argutite (germanium dioxide), defect pair of F incorporated on the O sublattice and a Ge monovacancy (FO–VGe), charge -2, spin 1/2, about Cs symmetry, nucleus: Ge with 6 O at 1.75 to 1.98 Å, 4.32 Å from the atom with the most spin
functional: PBEsol on HSE06 geometries
CQ(⁷³Ge): 23.8 MHz
net unpaired spin inside the atomic Voronoi polyhedron: -0.001 electrons

α-quartz silica (P3_221, No. 154), defect pair of Ge incorporated on the Si sublattice and P incorporated on the Si sublattice (GeSi–PSi), charge 0, spin 1/2, about C1 symmetry, nucleus: Ge with 4 O at 1.78 to 2.12 Å, part of the defect and with the most spin
functional: r2SCAN on HSE06 geometries
remark: this charge is never the stable one
CQ(⁷³Ge): 39.0 MHz
net unpaired spin inside the atomic Voronoi polyhedron: 0.487 electrons

alpha-alumina (R-3c, No. 167), defect pair of Ge incorporated on the Al sublattice and an O monovacancy (GeAl–VO), charge 0, spin 1/2, about C1 symmetry, nucleus: Ge with 3 O at 1.95 to 2.20 Å, part of the defect and with the most spin
functional: HSE06
CQ(⁷³Ge): 56.4 MHz
asymmetry parameter η: 0.55
net unpaired spin inside the atomic Voronoi polyhedron: 0.260 electrons
s-orbital spin population in the atom's PAW sphere: 0.220 electrons
p-orbital spin population in the atom's PAW sphere: 0.036 electrons
atomic d spin population ρd (PAW sphere): 0.002 electrons

wurtzite gallium nitride (P6_3mc, No. 186), Ge incorporated on the N sublattice (GeN), charge 0, spin 1/2, about C1 symmetry, nucleus: Ge with 4 Ga at 2.24 to 2.33 Å, part of the defect and with the most spin
functional: DD-PBE0 on HSE06 geometries
CQ(⁷³Ge): -121 MHz
net unpaired spin inside the atomic Voronoi polyhedron: 0.390 electrons

β-silicon nitride, defect pair of Ge incorporated on the Si sublattice and H in an interstitial position (Ge_Si–H_i), charge 0, spin 1/2, about Cs symmetry, nucleus: Ge with 3 N at 1.85 to 1.88 Å, part of the defect and with the most spin
functional: HSE06
remark: this charge is never the stable one
CQ(⁷³Ge): 15.4 MHz
asymmetry parameter η: 0.25
net unpaired spin inside the atomic Voronoi polyhedron: 0.517 electrons
s-orbital spin population in the atom's PAW sphere: 0.157 electrons
p-orbital spin population in the atom's PAW sphere: 0.185 electrons
atomic d spin population ρd (PAW sphere): 0.007 electrons